Simulation summary

When Ba₃O₉Ru₂Zr (P6₃/mmc) is calculated with PBEsol+DMFT, the largest long-lived d-shell local moment in the paramagnetic state is 0.989 μ_B and the largest instantaneous d-electron local moment is 1.689 μ_B.